YNi$_2$In [P6$_3$/mmc], neutral Ni$_{In}$ center, periodic cell with 32 atoms by HISS -> density of states within about 0.4 eV of the Fermi level 0.428 states/eV per atom
B1 TaC by AM05 -> density of states within about 0.4 eV of the Fermi level 0.315 states/eV per atom
rocksalt ScSe, Pd$_{Sc}$ center, 1 out of 16 by AM05 -> density of states within about 0.4 eV of the Fermi level 0.595 states/eV per atom
FeW3B4 [Pc] by r²SCAN -> density of states within about 0.4 eV of the Fermi level 0.372 states/eV per atom, spin polarisation near the Fermi level -0.73 %, largest spin moment on one atom 2.534 μB, energy of mixing from WB and FeB in the I41/amd structure 46.62 meV/atom
rutile VO$_2$ [P4$_2$/mnm] by GAM -> density of states within about 0.4 eV of the Fermi level 0.537 states/eV per atom, spin polarisation near the Fermi level 98.68 %, largest spin moment on one atom 1.165 μB
Ni3Si4 [P-1] by r²SCAN -> density of states within about 0.4 eV of the Fermi level 0.307 states/eV per atom
La2Pt4AlGe3 [P-4m2], neutral Pt-on-Ge antisite (4-fold site), 30-atom cell by r2SCAN+SOC -> density of states within about 0.4 eV of the Fermi level 0.530 states/eV per atom
Mo$_2$Ga$_2$C [P6$_3$/mmc], vanadium at the Mo position, with 25% vanadium by DFT-LDA -> density of states within about 0.4 eV of the Fermi level 0.452 states/eV per atom